Calculated properties

r2SCAN+rVV10 predicts that tetragonal tantalum arsenide (101) deposited on pyrite-type palladium diarsenide (110) has a work of separation of 2.61 J/m², a shortest distance across of 2.40 Å and a contact potential of -0.144 eV. r2SCAN+rVV10 gives the indium(101)/Al-terminated lithium aluminate (101) interface (remark: this method failed a lab check: a work of adhesion's change between two substrates) a work of separation of 0.890 J/m², a work of adhesion (at most twice the metal's surface energy) of 0.891 J/m² and a contact angle of 43.5 degrees. r2SCAN gives Ti in Cu a stacking-fault energy of the pure metal of 51.1 mJ/m² and a volume added per dissolved atom of 5.16 Å³. r2SCAN+rVV10 gives the nickel monoaluminide (110)/Ti-terminated calcium titanate (010) interface (remark: this method failed a lab check: a work of adhesion's change between two substrates) a work of separation of 1.22 J/m², a work of adhesion (at most twice the metal's surface energy) of 1.22 J/m² and a contact angle of 113 degrees. r2SCAN+rVV10 gives Cmce Ba5Sb4(100) on P4mm BaTiO3(100) a work of separation of 1.22 J/m², a shortest distance across of 2.57 Å and an interface dipole of 0.458 eV. r2SCAN+rVV10 with HSE06 band edges gives the monolayer α-In2Se3 (octahedral indium down)/dicalcium nitride interface (remark: the sheet didn't stay whole; this method failed a lab check: a barrier's change between two contacts, against spectra) an electron barrier of -0.193 eV and a hole barrier of 1.73 eV. r2SCAN+rVV10 predicts that cubic calcium sulfide (100) deposited on cubic barium oxide (100), lattice match 2 has a work of separation of 0.426 J/m², a shortest distance across of 2.24 Å and an interface dipole of 1.20 eV. r2SCAN predicts that IrW on amorphous ZrO2 (remark: a learned potential made the glass; this method failed a lab check: effective work function on HfO₂) has an effective work function of 4.33 eV. r2SCAN+rVV10 with HSE06 band edges predicts that a vertical molybdenum sulfide selenide/WTeS heterostructure of monolayers (remark: this method failed a lab check: barrier for holes) has a hole barrier from the lower sheet into the upper of 0.253 eV. r2SCAN+rVV10 predicts that L10 NbIr(110) deposited on cubic barium oxide (100) (remark: this method failed a lab check: work of separation) has a work of separation of 2.36 J/m². r2SCAN+rVV10 predicts that C-type lutetium oxide (100) deposited on layered antiperovskite Na4OI2(001) has a work of separation of 0.588 J/m², a shortest distance across of 2.14 Å and an interface dipole of 0.961 eV. r2SCAN+rVV10 gives the niobium(110)/lanthanum aluminate (10−14) interface (remark: this method failed a lab check: a work of adhesion's change between two substrates) a work of separation of 1.98 J/m², a work of adhesion (at most twice the metal's surface energy) of 1.98 J/m² and a contact angle of 102 degrees.